First-principles data

ordered Sn1.5Si1.5P4 (space group Pm) | r²SCAN | average first-shell bond length around the P site: 2.318 Å